Computed values

## NeWS2 (space group P-6m2)
r²SCAN+D4 results
formation energy from the elements: -0.68 eV atom⁻¹

## Rb4TiO4 (space group C2/c)
r2SCAN results
formation energy from the elements: -2.21 eV atom⁻¹

## PbAl2S4 (space group I422)
PBEsol results
formation energy from the elements: -0.93 eV atom⁻¹

## Ba4Al2Hf2O11 (space group R-3m)
r2SCAN results
formation energy from the elements: -3.41 eV atom⁻¹